DFT results

## MgHgZn2S4 (space group I-42m)
r²SCANh results
calculated electronic band gap: 2.69 eV

## Ca5In2As6 (space group Pbam)
HSE06 results
calculated electronic band gap: 0.93 eV